Computed values

Q: What does r²SCAN give for the point defect Te_{Ge} in diamond-cubic germanium (Fd-3m, no. 227) (in the q = +2 charge state)?
A: The interatomic separation r(Te-Ge) for the 4 Ge atoms closest to Te is 2.72 Å and the Te–Ge bond-stretching force constant (4 nearest Ge neighbours) is 3.5 eV/Å².